{"formula": "single Al adatom at an A-type step on Al(111) with In in every other edge site", "xc": "PBEsol", "remark": "the same calculation in r2SCAN+rVV10 missed its lab check on metal adatoms; the adatom is metastable, as it's lower once it enters or rearranges the surface; the added element's arrangement is assumed", "adsorption energy at the step foot, relative to the free atom (negative = bound) [eV]": -3.517}
{"formula": "a single Sn adatom at a close-packed step of Pt(100)", "xc": "r²SCAN+rVV10", "remark": "this method missed its lab check on metal adatoms; the program warned about an electronic state", "adsorption energy at the step foot, relative to the free atom (negative = bound) [eV]": -6.127}
{"formula": "isolated Mg adatom on Ti(0001) at an A step (square microfacet)", "xc": "r²SCAN+rVV10", "remark": "this method missed its lab check on metal adatoms", "adsorption energy at the step foot, relative to the free atom (negative = bound) [eV]": -2.400}
{"formula": "isolated Ti adatom on Ag(111) at an A step (square microfacet)", "xc": "PBEsol", "remark": "the same calculation in r2SCAN+rVV10 missed its lab check on metal adatoms; the adatom is metastable, as it's lower once it enters or rearranges the surface", "adsorption energy at the step foot, relative to the free atom (negative = bound) [eV]": -4.009}
{"formula": "a single Au adatom at a close-packed step of fcc Co(100)", "xc": "RPBE", "remark": "the same calculation in r2SCAN+rVV10 missed its lab check on metal adatoms", "adsorption energy at the step foot, relative to the free atom (negative = bound) [eV]": -3.040}
{"formula": "one Mn adatom at the triangular-microfaceted B step of the Rh(111) surface", "xc": "RPBE", "remark": "the same calculation in r2SCAN+rVV10 missed its lab check on metal adatoms", "adsorption energy at the step foot, relative to the free atom (negative = bound) [eV]": -3.666}